Calculated properties

- amorphous SiO2 with 4.1 OH per nm², reaction [C6H5N]H* + MoO2Cl2 → [C6H5N]MoO2Cl* + HCl at a full inhibitor layer of aniline (bound by aniline + OH* → C6H6N* + H2O; 3.4 per nm²), 1.45 nm² cell: r²SCAN+rVV10 (remark: one patch of a glass that a learned potential made; the slab has a lower form) reacting H···Cl separation at the transition state 1.44 Å, reacting Mo···N separation at the transition state 2.11 Å, reacting N···H separation at the transition state 1.55 Å, reacting Mo···Cl separation at the transition state 2.80 Å
- gas-phase conversion of SiH<sub>3</sub>N(CH<sub>3</sub>)<sub>2</sub> to CH<sub>3</sub>N(CH<sub>3</sub>)SiH<sub>2</sub>SiHCl<sub>2</sub> via silylation by SiH<sub>2</sub>Cl<sub>2</sub> with release of H<sub>2</sub>: PBE0-D3(BJ)//ωB97X-D3(BJ) (remark: not checked against measurements) reaction enthalpy ΔH<sub>r</sub> (298 K) -0.1 kJ/mol
- the reaction HCOOH* → CHOH* + O* on Mo(321): harmonic transition-state theory on RPBE//rev-vdW-DF2 log10 of the rate constant of the forward reaction in s⁻¹ at 200 °C 3.6, log10 of the rate constant of the forward reaction in s⁻¹ at 300 °C 5.2, log10 of the rate constant of the forward reaction in s⁻¹ at 400 °C 6.3, log10 of the reverse rate constant in s⁻¹ at 300 °C, per site at unit coverages -1.7, log10 of the reactive uptake coefficient per gas-surface collision at T = 300 °C -3.0
- O vacancy in the vicinity of the a-InGaZnO<sub>4</sub>/a-SiO<sub>2</sub> interface, 0.8 Å into the amorphous InGaZnO4 from interface 1, total charge +1, reaction: H in the O vacancy → the vacancy + H on a nearby anion: HISS + transition-state theory with a kT/h prefactor (remark: one path at one site in one model; not checked against measurements) base-10 logarithm of the zero-point-corrected forward rate in s⁻¹ at 125 °C -16.5, base-10 logarithm of the zero-point-corrected forward rate in s⁻¹ at 400 °C -4.3